At the DD-PBE0 on HSE06 geometries level, the Ti_Hf-In_Hf associate in monoclinic hafnium oxide (charge 0, spin 1/2, about C1 symmetry, nucleus: Hf with 7 O at 2.03 to 2.24 Å, 3.94 Å from the atom with the most spin) (remark: a lower, rearranged state exists) shows a net unpaired spin inside the atomic Voronoi polyhedron of -0.001 electrons.
According to PBEsol on HSE06 geometries, Cl on C's site next to Sc on Si's site in 4H-SiC [P63mc] (4H polytype, charge -1, spin 1/2, on the hexagonal site of C and the quasi-cubic site of Si, about C1 symmetry, nucleus: Sc with 3 C at 2.06 to 2.14 Å and 1 Cl at 2.33 Å, part of the defect, 3.7 Å from the atom with the most spin) has a net unpaired spin inside the atomic Voronoi polyhedron of 0.012 electrons.